Computed values

Pca2₁ HfO2 (+1% biaxially strained (001) film, homogeneous polarization reversal by polar/spacer layer interchange) was studied in HSE06 on r2SCAN+rVV10 geometries (remark: the band's highest image may be no saddle), where its theoretical band-gap energy (at the transition state) equals 6.42 eV. Al0.75Sc0.25N (wurtzite), La content 8.33% of cation sites ((0001)-oriented film at +3% epitaxial strain, biaxial, one Al32Sc12La4N48 special quasirandom structure, uniform switching through the hexagonal layered (h-BN-type) phase) was studied in HSE06 on r2SCAN+rVV10 geometries, where its theoretical band-gap energy (at the transition state) equals 2.54 eV.